Mg2Zr3Rh3 (space group P63/mcm)
functional: r²SCAN
mean Bader charge on magnesium atoms: 1.54 e
mean Bader charge on zirconium atoms: 1.34 e
mean Bader charge on rhodium atoms: -2.36 e